formula, space group, system, theory, "closest lanthanum–oxygen distance, charge state +2 [Å]", lanthanum displacement from the lattice site in the +2 charge state [Å]
GaInZnO4, "R3m, No. 160", substitutional La on the Ga site, HSE06, 2.22, 0.36